Task: estimate the r2SCAN result for Ca3Al3SbSi2O14 (P321).
Answer: thermal expansion at 300 K (a) 8.3 ppm/K, thermal expansion at 300 K (b) 8.3 ppm/K and thermal expansion at 300 K (c) 5.7 ppm/K

Task: estimate the r2SCAN result for CoGa2Se4 (I-4).
Answer: rms displacement along one axis at 0 K (Co) 0.046 Å, rms displacement along one axis at 0 K (Ga) 0.044 Å and rms displacement along one axis at 0 K (Se) 0.043 Å

Task: estimate the r2SCAN result for Sr2Pd6As3 (P-62m).
Answer: plasma energy 2.7 eV, root mean square Fermi speed 0.49 ×10⁶ m/s, states of both spins at Fermi level 0.22 per eV per atom, electron phonon coupling lambda 0.15, transport electron phonon coupling 0.16 and phonon energy below which half of the transport coupling lies 12 meV

Task: estimate the r2SCAN result for CsHS2O7 (P-1).
Answer: highest phonon frequency 2874 cm-1, highest longitudinal phonon frequency at gamma 2874 cm-1, mean phonon frequency 587 cm-1, Debye temperature of the mean phonon frequency 1126 K, widest phonon gap 1361 cm-1 and zero point energy 109.1 meV/atom

Task: estimate the r2SCAN result for Sm3Rh2 (R-3).
Answer: plasma energy 1.9 eV, root mean square Fermi speed 0.25 ×10⁶ m/s, states of both spins at Fermi level 0.57 per eV per atom, electron phonon coupling lambda 0.53, transport electron phonon coupling 0.52 and phonon energy below which half of the transport coupling lies 7.9 meV

Task: estimate the r2SCAN result for Sc2Ti2O7 (C2/m) (at 600 K).
Answer: lattice thermal conductivity within one 100 nm grain (a) 3.5 W/(m K), lattice thermal conductivity within one 100 nm grain (b) 2.8 W/(m K) and lattice thermal conductivity within one 100 nm grain (c) 2.8 W/(m K)

Q: What does HSE06 with spin–orbit coupling give for holes in In2Si2O7 (Fd-3m)?
A: The Seebeck coefficient at 300 K (doping 1e+18 per cm³) is 771 μV/K, the Seebeck coefficient at 300 K (doping 1e+19 per cm³) is 572 μV/K, the Seebeck coefficient at 300 K (doping 1e+20 per cm³) is 375 μV/K and the Seebeck coefficient at 300 K (doping 1e+21 per cm³) is 185 μV/K.

Task: estimate the r²SCAN+U result for AgNi2TeO6 (P1) (calculated at 300 K).
Answer: lattice thermal conductivity 5.5 W/(m K), isotopically pure lattice thermal conductivity 5.5 W/(m K), lattice thermal conductivity in 100 nm grains 3.5 W/(m K), lattice thermal diffusivity 1.9 mm²/s, isochoric heat capacity 2.86 MJ/(m³ K) and heat capacity weighted anharmonic linewidth percent of frequency 2.2

Q: What does r²SCAN+rVV10 give for Rb2PdP2 (Cmcm) (calculated at 300 K)?
A: The median speed (heat carriers along the best direction) is 1.3 km/s and the median lifetime (heat carriers along the best direction) is 4.6 ps.

Q: What does r²SCAN+U give for Bi2NiZrO6 (P21/c) (remark: without LO-TO splitting)?
A: The highest zone-center phonon frequency is 640 cm-1.

Q: What does r²SCAN+rVV10 give for Ba2SnBiAs (P21/m)?
A: The mean phonon frequency (Ba) is 75 cm-1, the mean phonon frequency (Sn) is 111 cm-1, the mean phonon frequency (Bi) is 58 cm-1 and the mean phonon frequency (As) is 135 cm-1.

Task: estimate the r²SCAN with spin–orbit coupling result for Cu2GeO3 (Cc) (remark: The undoped crystal's own electrons and holes change the coefficient by 10 μV/K or more up to 10¹⁸ per cm³ at 300 K, up to 10²⁰ at 600 K and up to 10²¹ at 900 K, and the second set's often at heavier doping and lower temperature too. Those values, of which some even have their sign reversed, hang on the gap, and on giving electrons and holes the same relaxation time. r2SCAN usually makes a gap too narrow. HSE06 gives these bands a gap of 1.53 eV).
Answer: undoped Seebeck coefficient with scattering by density of states (300 K) -542 μV/K, undoped Seebeck coefficient with scattering by density of states (600 K) -290 μV/K and undoped Seebeck coefficient with scattering by density of states (900 K) -208 μV/K

Q: What does r²SCAN+U and HSE06 give for rhombohedral Li3Fe2(PO4)3?
A: The electronic permittivity is 3.01, the ionic permittivity is 5.85, the refractive index is 1.74, the birefringence is 0.008, the reflectance below the gap is 0.072 and the electronic polarisability is 21.7 Å³ per formula unit.

Q: What does r2SCAN give for CaAgAs (P-62m)?
A: The rms displacement along one axis at 0 K (Ca) is 0.051 Å, the rms displacement along one axis at 0 K (Ag) is 0.046 Å and the rms displacement along one axis at 0 K (As) is 0.042 Å.

Task: estimate the r²SCAN+rVV10 result for K2PdBrCl3 (Amm2).
Answer: mean on site force constant (K) 32 N/m, mean on site force constant (Pd) 216 N/m, mean on site force constant (Br) 74 N/m and mean on site force constant (Cl) 78 N/m

Task: estimate the r2SCAN result for Al2SeO6 (Pnnm).
Answer: electron Frohlich coupling 1.85, electron polaron binding 181 meV, electron polaron mass 1.0 m_e, hole Frohlich coupling 3.05, hole polaron binding 304 meV and hole polaron mass 3.8 m_e